| formula | space group | case | method | wire-grid PER at 270 nm [dB] | WGP transmission T (λ = 270 nm) [%] |
|---|---|---|---|---|---|
| Ag2ZnSiTe4 | No. 121 | gap: HSE06, wavelength: 270, period: 100, width: 30, height: 150 | Meep, on r2SCAN with the gap of HSE06 | 48.9 | 45 |
| Pd6HfO8 | Fm-3m | gap: HSE06, wavelength: 270, period: 109, width: 33, height: 163 | Meep, on r2SCAN with the gap of HSE06 | 39.8 | 42 |